{"formula": "surface-fluorinated monoclinic HfO2(001) bearing 7.6 bridging fluorine atoms per square nanometer", "case": "Cl atom (in ClF2; bonded to 2 F, and to O of the surface) of reacted ClF3 (split into ClF2 (on O) and F (on Hf)), surface coverage 0.95 nm⁻²", "xc": "HSE06 ΔSCF on r2SCAN+rVV10 geometries", "remark": "not checked against measurements; one of several forms of this termination; the surface is metastable, as it has a lower form; other products may be lower; less sure, as electrons probably drifted into a level that the hole pulls down", "chlorine 2p3/2 core-electron binding energy shift (ΔCEBE) from Cl bonded to 3 F in gaseous ClF3 [eV]": -2.40}